Compound	Case	Functional	Remark	EA [eV]
In1 Sb1 Se1 Te2	nanosheet, on the lattice of BiSbTe2Se	r2SCAN	doubtful	5.2
Cd2 Cl1 P1	nanosheet	MS2	doubtful	4.4
Sb2 Se1 Te2	nanosheet, +0.5% biaxial strain in its plane	PBE	doubtful	4.3
Pd1 Pt1 S2 Se2	nanosheet	HSE06	-	4.1
BiSbS3	sheet, +0.8% biaxial strain in its plane	LDA	doubtful	5.4
As1 Sb1 Se1 Te2	nanosheet, +3% biaxial strain in its plane	HSE06	-	4.7
Se8 Sn2 Ti1 Zr1	nanosheet	HSE06	-	5.3
ordered Sn0.5Ge0.5Se	nanosheet	HSE06	doubtful	3.6
I1 P1 Zr1	nanosheet, +2% biaxial strain in its plane	LDA	doubtful	4.9
B1 N1	nanosheet, +2% biaxial strain in its plane	HSE06@PBE	-	1.0
ordered GaSe0.75S0.25	nanosheet	r2SCAN	doubtful	3.7
Ga1 Se1	nanosheet	PBEsol	doubtful	3.9
Hf1 I1 N1	nanosheet	revPBE	-	4.0
Mo1 Se2	nanosheet, on the lattice of MoS2	LDA	-	4.0
GeBi2Te4	sheet, -1% uniaxial strain along a shortest lattice vector	PBEsol	-	4.2
BiSbSTe2	sheet, +0.5% biaxial strain in its plane	HSE06	-	4.4
WS2	sheet, +0.75% biaxial strain in its plane	PBE	-	4.0
GaAsP2	sheet	HSE06@PBE	doubtful	4.9
Ga1 In1 S1 Se1	nanosheet, +1% biaxial strain in its plane	PBEsol	doubtful	4.4
S8 Sn3 Zr1	nanosheet	PBE	-	5.9
GeSb2Te4	sheet, -1% biaxial strain in its plane	PBE	doubtful	4.1
O3 Tl4	nanosheet, -1% biaxial strain in its plane	LDA	-	3.9
ordered MoS0.5Se1.5	nanosheet, -3% uniaxial strain along a shortest lattice vector	LAK	doubtful	3.6
ordered SiAs0.5P0.5	nanosheet	HSE06@PBE	doubtful	3.5